{"compound": "Fe5In", "space_group": "Cmmm", "method": "DFT-PBEsol", "lowest zone-center optical phonon frequency (negative if imaginary) [cm-1]": 90.49}